r²SCAN+rVV10 run on tetragonal Al1 K1 Te2 (I4/mcm) finished: static dielectric constant κ = 8.6